{"formula": "ordered AlAs₀.₈₇₅P₀.₁₂₅", "sg": "No. 156", "xc": "PBE+D3(BJ)", "mean electron effective mass [m_e]": 0.30}